Computed values

Crystal & Space group & System & Method & Remark & Result \\
\hline
CdCrSn & P4/nmm & - & r2SCAN+rVV10 & - & formation enthalpy 0.09 eV per atom \\
TlInSeCl6 & I-4 & - & PBEsol & - & average ε$_{∞}$ 5.132; direction-averaged n(0) 2.265 \\
SrBr$_{2}$ & Fm$\bar{3}$m & constrained to the BaBr$_{2}$ lattice & PBEsol & without LO-TO splitting & highest-frequency Γ mode without LO–TO splitting 92 cm^-1 \\
CsScSe$_{2}$ & P$\bar{3}$m1 & - & LDA+SOC & - & calculated band-gap energy 1.08 eV \\
KGaGeSeS$_{3}$ & P1 & - & r2SCAN & - & electron effective mass m* 0.50 m0 \\
ZnAlPTe & R3m & - & PBEsol & doubtful & average ε$_{∞}$ 8.943; mean phonon thermal conductivity κ$_{ph}$ at a temperature of 300 K 19.95 W/m·K; phonon thermal conductivity perpendicular to the c-axis at 300 K 22.08 W/m·K; κ$_{ph}$ ∥ c at 300 K 15.70 W/m·K; average lattice thermal conductivity of the isotopically pure crystal at 300 K 21.11 W/m·K; direction-averaged n(0) 2.990 \\
HgZnCdSe$_{3}$ & Cc & uniaxial strain ε = -1% along [010] & HSE06 & - & mean atomic volume 26.9 A^3/atom \\
CSi$_{3}$ & P$\bar{6}$m2 & - & PBEsol & without LO-TO splitting & highest-frequency Γ mode without LO–TO splitting 746 cm^-1 \\
Rh$_{5}$CuAl$_{4}$ & P4/mmm & - & r2SCAN & - & mass per unit volume 8.698 g cm⁻³; mean NN distance 2.542 angstrom; unit cell dimension a 2.971 angstrom; cell length c 14.84 angstrom; d$_{avg}$ (Rh site to first-shell neighbours) 2.722 angstrom \\
BeCd$_{2}$Hg$_{2}$Te$_{5}$ & P1 & - & PBEsol & - & electron effective mass m* 0.05 m0 \\
CrCo$_{3}$Ni & Cm & - & PBEsol & doubtful & excess enthalpy over a mechanical mixture of I4/m CrCo$_{4}$ and I4/m CrNi$_{4}$ 3.223 meV/atom; ν$_{H}$ 0.261; speed of sound (longitudinal, polycrystalline) 6.688 km s⁻¹; speed of sound (shear waves, polycrystal) 3.802 km s⁻¹; Debye temperature (elastic) 577.1 K \\
TiSeHI & R3m & - & rVV10 & - & calculated smallest direct gap 1.280 eV \\